DFT results

[LC-ωPBE] ZrRu2Si (Fm-3m, #225), -1% uniaxial strain parallel to [001]: calculated minimum direct energy gap = 5.012 eV
[HSE06+D3(BJ)] SbBr3 (P-1, #2), under an applied pressure of 3 GPa: calculated minimum direct energy gap = 2.614 eV
[rVV10] Na2TiTeO6 (R3, #146): calculated minimum direct energy gap = 2.821 eV
[DSH] KAuH2 (R-3m, #166): calculated minimum direct energy gap = 5.655 eV
[optB88-vdW] Cs2GeCl5I (I4mm, #107), (110) biaxial strain, ε = +1.5%: calculated minimum direct energy gap = 1.070 eV
[HSE] BaSr3O4 (Pm-3m), at 4 GPa: calculated minimum direct energy gap = 3.756 eV
[HSE] BiMoN3 (Cmcm, #63), biaxially strained by -3% in the (001) plane, cell otherwise fixed: calculated minimum direct energy gap = 1.935 eV, strain energy per atom = 22.42 meV atom⁻¹, average in-plane normal stress (+ tensile, − compressive) = -9.380 GPa
[r²SCAN] LuBrI2 (P21/m, #11), (010) biaxial strain, ε = +0.75%: calculated minimum direct energy gap = 2.960 eV